compound, symmetry, method, result
CdNa6O4, "P42/nmc, #137", r²SCAN, ΔEf -1.37 eV atom⁻¹
Zn4Au2La, "Cmmm, #65", r²SCAN, ΔEf -0.45 eV atom⁻¹
La4Rh2Ag5, P2/m, r²SCAN, La 5d partial density of states at the Fermi level per eV per La atom 0.76; La 4f partial density of states at the Fermi level per eV per La atom 0.060; Rh 4d partial density of states at the Fermi level per eV per Rh atom 0.20; Ag 4d partial density of states at the Fermi level per eV per Ag atom 0.034
Al5Zn3Ba2, "P-4m2, #115", r²SCAN, ΔEf -0.26 eV atom⁻¹
Cu2AgRbBr4, "I222, #23", r2SCAN+rVV10, ΔE(VB1–VB2) 0.69 eV
Sc5ZrIn2, Pbam, r²SCAN, Sc 3d partial density of states at the Fermi level per eV per Sc atom 0.77; Zr 4d partial density of states at the Fermi level per eV per Zr atom 0.84; In 5s partial density of states at the Fermi level per eV per In atom 0.010; In 5p partial density of states at the Fermi level per eV per In atom 0.25
RhScSb2, "P-3m1, #164", r²SCAN, optical reflectivity R at 450 nm 43 %; optical reflectivity R at 550 nm 53 %; optical reflectivity R at 633 nm 51 %; optical reflectivity R at 650 nm 51 %
RhCeNaH6, "F-43m, #216", r²SCAN, Re(ε) at 633 nm 2.0; dielectric loss factor ε″ at 633 nm wavelength 2.8